First-principles data

rhombohedral CaMg₄O₅ in R-3m, No. 166, neutral vacant Ca site, simulation box of 40 atoms by r²SCAN → calculated widest gap near the Fermi level 5.020 eV, calculated gap between filled and empty levels 0.000 eV
tetragonal CdB₂H₈ in P4₂nm, No. 102 by mBJ → calculated band gap 6.01 eV
Y4Sc2InGaN8 in Cm by GGA-PBEsol → calculated band gap 0.72 eV
bcc iron in Im-3m, No. 229, (1 1 0) face, 13.8-Å-thick slab by MEAM (force field) → surface energy 2.35 J/m² [observed: Fe (α (bcc), Im-3m): mean surface energy = 2.2 J/m²]